Calculated properties

- Co(0001) surface carrying 14.3 adsorbed chlorine atoms per nm², with no termination before adsorption, surface area of 0.63 nm² per cell: r2SCAN+rVV10 (remark: a rebuilt layer, which a real surface needn't reach; from a provisional projection) initial-state average ICOHP of the back bonds to Co left unbroken, for surface Co that gains 1 added Cl neighbors -1.26 eV, post-modification mean ICOHP of surviving Co-Co back bonds at surface Co bonded to 1 added Cl -1.20 eV